First-principles data

1. Sn3Ge2 [Imm2], -1% uniaxial strain along [001]: r2SCAN cell length a 4.406 angstrom, cell length b 22.11 angstrom, lattice constant c 6.126 angstrom, calculated density 5.580 g/cc, mean nearest-neighbour distance 2.622 angstrom, shortest Sn nearest-neighbour distance 2.652 angstrom
2. intermetallic Nb8Ni3Pt [C2/m]: HISS+SOC density of states N(E) averaged over approximately E_F ± 0.4 eV 0.600 states/eV per atom